Simulation summary

At the r2SCAN+D4 level, I7 Sc6 Ta1 Te7 (P3) shows a shear modulus of 14 GPa and a tensile modulus of 33 GPa.